DFT results

With harmonic transition-state theory on optB88-vdW//rev-vdW-DF2, we obtain for the reaction cyclo[CH2CH2CH2CH2CH2CH2]* → cyclo[CH2CH2CH2CH2CH2CH]* + H* on Al-terminated RuAl(100) (remark: the same calculation in rev-vdW-DF2 missed its lab check on barriers) a log10 of the forward rate constant in s⁻¹ (200 °C) of -2.4, a log10 of the forward rate constant in s⁻¹ (300 °C) of 0.1, a log10 of the forward rate constant in s⁻¹ (400 °C) of 1.9, a log10 of the backward rate constant in s⁻¹ (300 °C, per site at unit coverages) of 0.1 and a log10 of the reaction probability per collision from the gas (300 °C) of -10.6.

With HSE06-D3//r²SCAN+rVV10, we obtain for ZnEt2 adsorbed on bare GaN(10-10) (coverage 0.55 per nm², reacted: split into ZnC2H5 (on N) and C2H5 (on Ga), 1 Zn-C bond opened) (remark: not checked against measurements; other products may be lower) a reactive adsorption energy from the gas (negative if exothermic) of -2.93 eV.

Calculations on an N atom (in C9H24HfN3; bonded to 2 C and Hf; one of 3 alike) of the adsorbed product of the step O-H* + Hf(NEtMe)4 → O-Hf(NEtMe)3* + HNEtMe on hydroxylated α-Al2O3(0001), with 15.3 bridging OH per nm² (coverage 0.73 per nm²) with PBEsol ΔSCF on r²SCAN+rVV10 geometries (remark: its lab check passed, but had no case like this; the product may have lower forms) yield a core-level N 1s binding energy (from the vacuum level of the adsorbate-free surface, calibrated to one measured line) of 401.42 eV.

Calculations on the Ir–Pb pair (neutral atoms, isolated) (zero of energy at infinitely separated atoms, lowest electronic state obtained) with scalar-relativistic MP2 (remark: not checked against measurements; lacks spin-orbit coupling, which matters here) yield an interaction energy (1.2 Å apart) of 155.3 eV, an interaction energy (1.3 Å apart) of 100.2 eV, an interaction energy (1.4 Å apart) of 64.46 eV, an interaction energy (1.5 Å apart) of 40.11 eV, an interaction energy (1.6 Å apart) of 24.20 eV and an interaction energy (1.8 Å apart) of 6.732 eV.

With PBE0-D3(BJ) on r²SCAN+rVV10 geometries, we obtain for the reaction Si-O + NH3 → Si-NH2 + H-O of one molecule with one Si-O bond in carbon-bridged OSG (SiCOH) with bridging CH2:O = 1:3 (model Si32C16O48H32) (mean value for 3 representative bonds) (remark: the same calculation in r2SCAN+rVV10 missed its lab check on reaction energies; the glass is a bond-switching model) a reaction energy (from the free gas and the empty glass, negative if favourable) of 1.27 eV.

With rev-vdW-DF2, we obtain for freestanding monolayer 2H-MoSe2 with NH2 at the Se site (remark: not checked against measurements) a formation energy when neutral (from N2 gas, H2 gas and solid Se) of 1.26 eV.

With r2SCAN meta-GGA, we obtain for Y-substituted polar orthorhombic ZrO2 with Y on 6.25% of cation sites, having compensating vacancies on 1.56% and uncompensated vacancies on 3.12% of its O sites (stress-free, one Zr30Y2O61 SQS, monodomain, 1 = long axis, 3 = polarization direction with fluorite as the nonpolar reference) (remark: not checked against measurements) an elastic constant C44 of 78 GPa, an elastic constant C55 of 73 GPa and an elastic constant C66 of 103 GPa.

With r²SCAN+rVV10 + transition-state theory with a kT/h prefactor, we obtain for a Si dangling bond (three O back bonds) near the SiO2/Si(001) interface (model 2) (2.6 Å into the amorphous SiO2 from interface 1, total charge 0, reaction: Si• + H2 → Si-H + H) (remark: one path at one site in one model; the reactants have a lower arrangement; the same calculation in HSE06 missed its lab check) a log10 of the zero-point-corrected forward rate per second (at 125 °C) of 9.4 and a log10 of the zero-point-corrected forward rate per second (at 400 °C) of 11.1.

Calculations on CH3CN adsorbed on Co/Si-terminated CoSi(100) with r²SCAN+rVV10//rev-vdW-DF2 (remark: the same calculation in rev-vdW-DF2 missed its lab check; the slab's lower magnetic state isn't used) yield an adsorption energy (negative if bound) of -1.52 eV and a formation energy (against CH4(g), NH3(g) and H2(g)) of 2.31 eV.

Calculations on a shorted capacitor of polar (Pca21) Hf0.5Zr0.5O2 (001) between Rh(111) electrodes (8 cation planes thick, ordered alloy, fcc Rh strained to fit the film, abrupt single-domain model, polarization counted from cubic fluorite) with PBEsol with a finer k-mesh on r²SCAN+rVV10 geometries (remark: the same calculation in r2SCAN+rVV10 missed its lab check; the electrode is strained by up to 5.4%; includes any change in the interface's bonding) yield a change in the electron barrier on polarization switching (pointing away from the electrode minus toward it) of -0.23 eV.

Calculations on the reaction Ge2H6(g) → GeH3* + GeH3* (dissociative adsorption; the two halves go to facing atoms of two dimer rows) at whichever two nearby dimer atoms give the lowest path (bare Ge and bare Ge) on clean Si(001)-(2×1) surface with Ge as the topmost atomic layer (2.36 nm² slab cell) with rev-vdW-DF2//r²SCAN+rVV10 (remark: not checked against measurements) yield an adsorption energy before reaction (negative if bound) of -0.56 eV, a reaction energy (from the separated reactants to the product) of -1.23 eV and a reaction energy (from the separated reactants to the product, at the best site found) of -1.72 eV.

With r²SCAN-D4//ωB97X-D3(BJ), we obtain for gaseous AuCl(C2H4) (name: chloro(ethylene)gold) (remark: not checked against measurements) a vertical ionization energy of 9.58 eV, an adiabatic ionization energy of 9.56 eV, a vertical electron affinity of 0.12 eV, an adiabatic electron affinity of 0.93 eV and an anion vertical detachment energy of 2.33 eV.